Calculated properties

RbCdAsF6 (space group P312) by r2SCAN + spin-orbit coupling => VB spin splitting 3 meV, CB spin splitting 80 meV